| compound | system | theory | remark | ¹¹⁵In NMR quadrupolar coupling parameter C_Q [MHz] |
|---|---|---|---|---|
| low-density a-InGaZnO4 model with ρ = 5.24 g·cm⁻³ | In atom (bonded to 5 O; 2.68 Å from the defect) at an O vacancy holding one H (charge -1; as H on metal; the missing O was bonded to 1 In, 1 Ga and 1 Zn; nearest metals Zn at 1.5 Å, Ga at 1.9 Å, In at 2.2 Å, Zn at 2.7 Å and In at 3.1 Å) | HSE06 on r2SCAN geometries | such values missed their lab check, which had only other elements; a learned potential made the glass; metals trap two of the electrons, and in HSE06 such forms are almost never as stable as charge +1; the sign means little, as η is near 1 | 190 |